First-principles data

## Ti3AuAl2 in P4/mmm, No. 123, Al_Au^×, 24 atoms per supercell
DFT-HSE06 results
near-Fermi-level density of states (DOS, window half-width ≈ 0.4 eV): 0.644 states/eV per atom

## ZnInGeAs3 in Cm, (010) surface, 8.2 Å film
DFT-PBEsol results
surface energy γ: 0.58 J/m²

## Ba2PbSrO4 in Cmmm, No. 65
DFT-r2SCAN results
bulk modulus B0: 84 GPa

## TaCuAl6 in P4/mmm, No. 123, O_i^×, 32 atoms per supercell, pure elements as reference
MACE-MPA-0 (machine-learned potential) results
defect formation enthalpy ΔHf: -2.78 eV

## Cu3SbTe4 in Pmn21, No. 31, (010) face, 14.6 Å thick film
r2SCAN+D3(BJ)-ATM results
near-Fermi-level density of states (DOS, window half-width ≈ 0.2 eV): 0.507 states/eV per atom

## strontium polonide in Fm-3m, No. 225, (001) face, 13.5 Å thick film
HISS+SOC results
E_vac − E_CBM: 2.35 eV

## Cs5AgO2Te in P4/mmm, No. 123, V_O^×, 36 atoms per supercell
DFT-r2SCAN results
average outward displacement of the defect's nearest neighbors: 0.044 angstrom
largest displacement magnitude among host-lattice atoms: 0.255 angstrom

## SrAu2AgGe, (010)-oriented film, t_film ≈ 9 Å, surface ∥ parent {100}_tet, Si replacing the outermost Ge
DFT-HSE06 results
calculated band gap: 0.00 eV

## CuAg3Al4O8 in R-3m
MACE-MPA-0 (machine-learned potential) results
modulus of rigidity (Hill average): 71.82 GPa
VRH Young's modulus: 187.7 GPa
C11: 275.7 GPa
C12: 87.54 GPa
C13: 73.44 GPa
C33: 467.4 GPa

## Co3Sn7 in Im-3m, No. 229
HISS results
near-Fermi-level density of states (DOS, window half-width ≈ 0.4 eV): 0.249 states/eV per atom

## UMoC2 in Pnma, (001) surface, 11.0 Å film
DFT-HSE06 results
near-Fermi-level density of states (DOS, window half-width ≈ 0.2 eV): 0.409 states/eV per atom

## Mo2PtC in P-3m1
DFT-r2SCAN results
near-Fermi-level density of states (DOS, window half-width ≈ 0.2 eV): 0.705 states/eV per atom
average vF: 4.411 10⁵ m/s